Computed values

pyrite-type CdSe2 by AMSET without the carriers' screening of phonons (r2SCAN's bands fitted to HSE06's, with spin-orbit coupling) -> Fröhlich scattering fraction for electrons in the impurity-free crystal at room temperature 96 %, AMSET peak σS² along the most favourable axis divided by σS² along the least favourable axis at equal n-type doping and 300 K 1.0, peak n-type thermoelectric power factor S²σ at room temperature along the most favorable axis, from AMSET 11.9 μW/(cm K²), AMSET n-type conductivity at room temperature for n = 10¹⁹ cm⁻³ 47 S/cm, μ_e (n = 10¹⁹ cm⁻³, 300 K, AMSET) 29 cm2/V·s
chalcopyrite ZnGeP2 by AMSET without the carriers' screening of phonons (r2SCAN's bands fitted to HSE06's, with spin-orbit coupling) -> Fröhlich scattering fraction for electrons in the impurity-free crystal at room temperature 94 %, AMSET peak σS² along the most favourable axis divided by σS² along the least favourable axis at equal n-type doping and 300 K 1.6, peak n-type thermoelectric power factor S²σ at room temperature along the most favorable axis, from AMSET 41.7 μW/(cm K²), AMSET n-type conductivity at room temperature for n = 10¹⁹ cm⁻³ 331 S/cm, μ_e (n = 10¹⁹ cm⁻³, 300 K, AMSET) 206 cm2/V·s
Cd2SeS (P3m1) by AMSET without the carriers' screening of phonons (r2SCAN's bands fitted to HSE06's, with spin-orbit coupling) -> Fröhlich scattering fraction for electrons in the impurity-free crystal at room temperature 93 %, AMSET peak σS² along the most favourable axis divided by σS² along the least favourable axis at equal n-type doping and 300 K 1.1, peak n-type thermoelectric power factor S²σ at room temperature along the most favorable axis, from AMSET 2.5 μW/(cm K²), AMSET n-type conductivity at room temperature for n = 10¹⁹ cm⁻³ 256 S/cm, μ_e (n = 10¹⁹ cm⁻³, 300 K, AMSET) 160 cm2/V·s
Ga2GeTe (I-42d) by AMSET without the carriers' screening of phonons (r2SCAN's bands fitted to HSE06's, with spin-orbit coupling) -> Fröhlich scattering fraction for electrons in the impurity-free crystal at room temperature 89 %, AMSET peak σS² along the most favourable axis divided by σS² along the least favourable axis at equal n-type doping and 300 K 1.2, peak n-type thermoelectric power factor S²σ at room temperature along the most favorable axis, from AMSET 9.4 μW/(cm K²), AMSET n-type conductivity at room temperature for n = 10¹⁹ cm⁻³ 2020 S/cm, μ_e (n = 10¹⁹ cm⁻³, 300 K, AMSET) 1261 cm2/V·s
kesterite Ag2ZnGeS4 by AMSET without the carriers' screening of phonons (r2SCAN's bands fitted to HSE06's, with spin-orbit coupling) -> Fröhlich scattering fraction for electrons in the impurity-free crystal at room temperature 82 %, AMSET peak σS² along the most favourable axis divided by σS² along the least favourable axis at equal n-type doping and 300 K 1.0, peak n-type thermoelectric power factor S²σ at room temperature along the most favorable axis, from AMSET 3.1 μW/(cm K²), AMSET n-type conductivity at room temperature for n = 10¹⁹ cm⁻³ 207 S/cm, μ_e (n = 10¹⁹ cm⁻³, 300 K, AMSET) 129 cm2/V·s
Cd2Ge2AsP3 (C2) by AMSET without the carriers' screening of phonons (r2SCAN's bands fitted to HSE06's, with spin-orbit coupling) -> Fröhlich scattering fraction for electrons in the impurity-free crystal at room temperature 93 %, AMSET peak σS² along the most favourable axis divided by σS² along the least favourable axis at equal n-type doping and 300 K 1.1, peak n-type thermoelectric power factor S²σ at room temperature along the most favorable axis, from AMSET 8.9 μW/(cm K²), AMSET n-type conductivity at room temperature for n = 10¹⁹ cm⁻³ 1207 S/cm, μ_e (n = 10¹⁹ cm⁻³, 300 K, AMSET) 753 cm2/V·s
chalcopyrite BeSnAs2 (I-42d) by AMSET without the carriers' screening of phonons (r2SCAN's bands fitted to HSE06's, with spin-orbit coupling) -> Fröhlich scattering fraction for electrons in the impurity-free crystal at room temperature 96 %, AMSET peak σS² along the most favourable axis divided by σS² along the least favourable axis at equal n-type doping and 300 K 9.6, peak n-type thermoelectric power factor S²σ at room temperature along the most favorable axis, from AMSET 29.7 μW/(cm K²), AMSET n-type conductivity at room temperature for n = 10¹⁹ cm⁻³ 293 S/cm, μ_e (n = 10¹⁹ cm⁻³, 300 K, AMSET) 183 cm2/V·s
defect chalcopyrite HgGa2Te4 (I-4) by AMSET without the carriers' screening of phonons (r2SCAN's bands fitted to HSE06's, with spin-orbit coupling) -> Fröhlich scattering fraction for electrons in the impurity-free crystal at room temperature 93 %, AMSET peak σS² along the most favourable axis divided by σS² along the least favourable axis at equal n-type doping and 300 K 1.3, peak n-type thermoelectric power factor S²σ at room temperature along the most favorable axis, from AMSET 14.4 μW/(cm K²), AMSET n-type conductivity at room temperature for n = 10¹⁹ cm⁻³ 325 S/cm, μ_e (n = 10¹⁹ cm⁻³, 300 K, AMSET) 203 cm2/V·s
orthorhombic ZnGeN2 by AMSET without the carriers' screening of phonons (r2SCAN's bands fitted to HSE06's, with spin-orbit coupling) -> Fröhlich scattering fraction for electrons in the impurity-free crystal at room temperature 84 %, AMSET peak σS² along the most favourable axis divided by σS² along the least favourable axis at equal n-type doping and 300 K 1.0, peak n-type thermoelectric power factor S²σ at room temperature along the most favorable axis, from AMSET 4.3 μW/(cm K²), AMSET n-type conductivity at room temperature for n = 10¹⁹ cm⁻³ 297 S/cm, μ_e (n = 10¹⁹ cm⁻³, 300 K, AMSET) 185 cm2/V·s
Sr2BiScO6 (P2_1/c) by AMSET without the carriers' screening of phonons (r2SCAN's bands fitted to HSE06's, with spin-orbit coupling) -> Fröhlich scattering fraction for electrons in the impurity-free crystal at room temperature 96 %, AMSET peak σS² along the most favourable axis divided by σS² along the least favourable axis at equal n-type doping and 300 K 1.0, peak n-type thermoelectric power factor S²σ at room temperature along the most favorable axis, from AMSET 2.9 μW/(cm K²), AMSET n-type conductivity at room temperature for n = 10¹⁹ cm⁻³ 39 S/cm, μ_e (n = 10¹⁹ cm⁻³, 300 K, AMSET) 25 cm2/V·s
BiScO3 (C2/c) by AMSET without the carriers' screening of phonons (r2SCAN's bands fitted to HSE06's, with spin-orbit coupling) -> Fröhlich scattering fraction for electrons in the impurity-free crystal at room temperature 99 %, AMSET peak σS² along the most favourable axis divided by σS² along the least favourable axis at equal n-type doping and 300 K 1.9, peak n-type thermoelectric power factor S²σ at room temperature along the most favorable axis, from AMSET 1.7 μW/(cm K²), AMSET n-type conductivity at room temperature for n = 10¹⁹ cm⁻³ 36 S/cm, μ_e (n = 10¹⁹ cm⁻³, 300 K, AMSET) 23 cm2/V·s
Cu2S (P4_32_12) by AMSET without the carriers' screening of phonons (r2SCAN's bands fitted to HSE06's, with spin-orbit coupling) -> Fröhlich scattering fraction for electrons in the impurity-free crystal at room temperature 93 %, AMSET peak σS² along the most favourable axis divided by σS² along the least favourable axis at equal n-type doping and 300 K 1.0, peak n-type thermoelectric power factor S²σ at room temperature along the most favorable axis, from AMSET 9.2 μW/(cm K²), AMSET n-type conductivity at room temperature for n = 10¹⁹ cm⁻³ 326 S/cm, μ_e (n = 10¹⁹ cm⁻³, 300 K, AMSET) 203 cm2/V·s
CdGeAsP (I2_12_12_1) by AMSET without the carriers' screening of phonons (r2SCAN's bands fitted to HSE06's, with spin-orbit coupling) -> Fröhlich scattering fraction for electrons in the impurity-free crystal at room temperature 94 %, AMSET peak σS² along the most favourable axis divided by σS² along the least favourable axis at equal n-type doping and 300 K 1.1, peak n-type thermoelectric power factor S²σ at room temperature along the most favorable axis, from AMSET 9.3 μW/(cm K²), AMSET n-type conductivity at room temperature for n = 10¹⁹ cm⁻³ 1567 S/cm, μ_e (n = 10¹⁹ cm⁻³, 300 K, AMSET) 978 cm2/V·s
ordered ZnSe0.75S0.25 (R3m) by AMSET without the carriers' screening of phonons (r2SCAN's bands fitted to HSE06's, with spin-orbit coupling) -> Fröhlich scattering fraction for electrons in the impurity-free crystal at room temperature 97 %, AMSET peak σS² along the most favourable axis divided by σS² along the least favourable axis at equal n-type doping and 300 K 1.0, peak n-type thermoelectric power factor S²σ at room temperature along the most favorable axis, from AMSET 2.8 μW/(cm K²), AMSET n-type conductivity at room temperature for n = 10¹⁹ cm⁻³ 275 S/cm, μ_e (n = 10¹⁹ cm⁻³, 300 K, AMSET) 171 cm2/V·s
Sr3CeS7 (Imm2) by AMSET without the carriers' screening of phonons (r2SCAN's bands fitted to HSE06's, with spin-orbit coupling) -> Fröhlich scattering fraction for electrons in the impurity-free crystal at room temperature 88 %, AMSET peak σS² along the most favourable axis divided by σS² along the least favourable axis at equal n-type doping and 300 K 21.7, peak n-type thermoelectric power factor S²σ at room temperature along the most favorable axis, from AMSET 3.5 μW/(cm K²), AMSET n-type conductivity at room temperature for n = 10¹⁹ cm⁻³ 1 S/cm, μ_e (n = 10¹⁹ cm⁻³, 300 K, AMSET) 1 cm2/V·s
rhombohedral Al4C3 (R-3m) by AMSET without the carriers' screening of phonons (r2SCAN's bands fitted to HSE06's, with spin-orbit coupling) -> Fröhlich scattering fraction for electrons in the impurity-free crystal at room temperature 88 %, AMSET peak σS² along the most favourable axis divided by σS² along the least favourable axis at equal n-type doping and 300 K 4.3, peak n-type thermoelectric power factor S²σ at room temperature along the most favorable axis, from AMSET 21.5 μW/(cm K²), AMSET n-type conductivity at room temperature for n = 10¹⁹ cm⁻³ 248 S/cm, μ_e (n = 10¹⁹ cm⁻³, 300 K, AMSET) 155 cm2/V·s